Computed values

crystal  case  method  remark  nuclear quadrupole coupling constant C_Q of ¹⁷O [MHz]
InGaZnO4 (amorphous, low density, 5.53 g/cm³)  O atom (bonded to 4 In; 3.71 Å from the defect) at an O vacancy (charge +2; the missing O was bonded to 2 In and 1 Zn; nearest metals In at 2.2 Å, In at 2.4 Å, Zn at 2.6 Å, Zn at 3.7 Å and Zn at 3.7 Å)  HSE06 on r2SCAN geometries  such values missed their lab check; a learned potential made the glass  2.72